DFT results

According to HSE06, Li on Ga's site next to Si on Ga's site in beta-Ga2O3 in C2/m (charge +1, spin 1, on the Ga site with 4 O at a mean 1.84 Å and the Ga site with 4 O at a mean 1.84 Å, about C1 symmetry, nucleus: Ga with 6 O at 1.93 to 2.07 Å, 2.03 Å from the atom with the most spin) (remark: the isotropic part lacks core polarization) has a principal value of A(⁶⁹Ga) closest to zero of -30.8 MHz, a ⁶⁹Ga principal hyperfine coupling constant (second largest in magnitude) of -31.2 MHz and a ⁶⁹Ga A-tensor eigenvalue of largest magnitude of -32.2 MHz.
At the HSE06 level, a substitutional zinc impurity at the gallium site next to a gallium monovacancy in gallium(III) nitride (charge -1, spin 3/2, about C1 symmetry, nucleus: Ga with 4 N at 1.90 to 1.96 Å, 1.9 Å from the atom with the most spin) (remark: the isotropic part lacks core polarization) shows a principal value of A(⁶⁹Ga) closest to zero of -35.3 MHz, a ⁶⁹Ga principal hyperfine coupling constant (second largest in magnitude) of -37.1 MHz and a ⁶⁹Ga A-tensor eigenvalue of largest magnitude of -38.0 MHz.